First-principles data

Ag<sub>2</sub>CdSiSe<sub>3</sub>S [#1] | hybrid DFT (HSE06) | theoretical electronic band gap 1.9 eV